DFT results

adsorbed HCl on the Si-terminated (011) surface of MnP-type RhSi (axis convention b < a < c) / rev-vdW-DF2 / chlorine–hydrogen bond length in the adsorbate: 1.34 angstrom
adsorbed HCl on Mo(110) with preadsorbed Cl at 8.0 atoms/nm², supercell area of 1.12 nm² / rev-vdW-DF2 / chlorine–hydrogen bond length in the adsorbate: 1.30 angstrom
HCl on Al-terminated gamma-TiAl(110) / rev-vdW-DF2 / chlorine–hydrogen bond length in the adsorbate: 1.32 angstrom
HCl adsorbate on the NiSi(111) slab with mixed Ni–Si termination and a pre-existing Cl adlayer of 6.9 atoms/nm², supercell area of 1.16 nm² / rev-vdW-DF2 / chlorine–hydrogen bond length in the adsorbate: 1.30 angstrom